Computed values

At the HSE06 hybrid DFT level, Nb4Cu3Rh in Pmmm shows an E_f of -0.05 eV atom⁻¹. According to r2SCAN meta-GGA, BaSeBr in Immm, #71 has an E_f of -2.14 eV atom⁻¹. According to PBEsol+D3(BJ), CdZnSe2 in P3m1 (remark: doubtful: it includes the strain energy of another functional's geometry) has an E_f of -0.50 eV atom⁻¹. At the DFT (PBEsol) level, the lithium nickel oxide Li₃NiO₂ in P4₂/mnm, #136 shows an E_f of -1.34 eV atom⁻¹. At the r²SCAN+rVV10 level, W₂VTe₄Se₂ in P3m1, #156 shows an E_f of -0.31 eV atom⁻¹. At the DFT-LDA level, the scandium cobalt lead germanide Sc₃CoPb₃Ge₂ in P6̄2m, #189 (remark: doubtful: it includes the strain energy of another functional's geometry) shows an E_f of -0.29 eV atom⁻¹. According to DFT-LDA, Ca3Re2O7 in I4/mmm (remark: doubtful: it includes the strain energy of another functional's geometry) has an E_f of -2.50 eV atom⁻¹. According to WC, WMo2SiN2 in P4mm (remark: doubtful: it includes the strain energy of another functional's geometry) has an E_f of -0.22 eV atom⁻¹.